[GW (G₀W₀@r2SCAN)] MgCO3 (space group P321, No. 150), -2% uniaxial strain along [0001]: calculated VBM–CBM gap = 8.5 eV
[LDA] Ca2SnTe3 (space group Immm), +1% uniaxial strain along [010]: ΔE vs. the undeformed cell = 1.083 meV per atom, longitudinal stress in uniaxial tension (+) or compression (−) = 1.107 GPa
[PBEsol] PtV2Si2 (space group P4/mbm) (remark: without LO-TO splitting): ω_max(Γ) = 523 cm⁻¹
[HSE06] Sr2Bi2O7 (space group Imma, No. 74), -1% biaxial strain in the (010) plane: volume per atom = 15 Å³ per atom
[r²SCAN] TaNb3Sn2 (space group Amm2, No. 38) (remark: without LO-TO splitting): ω_max(Γ) = 217 cm⁻¹
[WC] LiAg (space group Fd-3m): DOS within ~0.2 eV of EF = 0.334 states/eV per atom
[TPSS] Cu3Au-type HfIr3, +2.25% shear strain between [001] and [110]: DOS within ~0.2 eV of EF = 0.685 states/eV per atom, mean carrier speed at the Fermi energy = 4.928 10⁵ m/s
[r²SCAN] Zn4SSe2Te (space group I-42m, No. 121): CBM effective mass = 0.14 m_e